DFT-HSE06 predicts that an In substitutional on B in c-boron arsenide (neutral) (remark: from a small supercell, whose images affect the defect strongly) has a direction-independent on-site spring constant k of indium of 18.3 eV/Å². DFT-HSE06 gives an In substitutional on Mg in magnesium oxide (charge +1) a direction-independent on-site spring constant k of indium of 22.8 eV/Å². DFT-PBEsol predicts that indium arsenide (remark: the host's gap nearly or wholly closes in this functional) has a direction-independent on-site spring constant k of indium of 7.9 eV/Å². DFT-HSE06 gives an In substitutional on Al in aluminum antimonide (neutral) (remark: its small supercell probably lowers the symmetry) a direction-independent on-site spring constant k of indium of 7.9 eV/Å². DFT-r2SCAN predicts that an In substitutional on Al in alpha-aluminum oxide (neutral) has an on-site spring constant k_min of indium in the most compliant direction of 20.8 eV/Å², an In self-force constant in the principal direction of intermediate stiffness of 31.1 eV/Å² and an on-site force constant of In along the stiffest direction of 31.1 eV/Å². DFT-r2SCAN predicts that an In substitutional on Ge in tetragonal germania (charge -1) has an on-site spring constant k_min of indium in the most compliant direction of 17.7 eV/Å², an In self-force constant in the principal direction of intermediate stiffness of 25.6 eV/Å² and an on-site force constant of In along the stiffest direction of 36.8 eV/Å².